{"compound": "gaseous SbCl3(OMe2)", "system": "name: trichloro(dimethyl ether)antimony", "method": "CCSD(T)//ωB97X-D3(BJ)", "remark": "not checked against measurements", "vertical ionization energy [eV]": 9.93, "adiabatic ionization energy [eV]": 9.30, "vertical electron affinity [eV]": 0.09, "adiabatic electron affinity (the anion is in loosely held pieces) [eV]": 1.62, "anion vertical detachment energy (the anion is in loosely held pieces) [eV]": 3.67}
{"compound": "gaseous InCl(NEt2)", "system": "name: chloro(diethylamido)indium", "method": "CCSD(T)//ωB97X-D3(BJ)", "remark": "not checked against measurements", "vertical ionization energy [eV]": 8.43, "vertical electron affinity [eV]": 1.54, "adiabatic electron affinity [eV]": 2.59}